## a-InGaZnO$_{4}$ at a low density of 5.24 g/cm³, O atom (bonded to 1 Ga and 2 Zn; 2.36 Å from the defect) at interstitial H (charge +1; as a hydroxyl; nearest metals Zn at 2.6 Å, In at 2.6 Å, In at 2.7 Å, Zn at 2.9 Å and Zn at 3.1 Å)
LAK on r2SCAN geometries results
remark: such values missed their lab check; a learned potential made the glass
NQCC C_Q for ¹⁷O: 4.62 MHz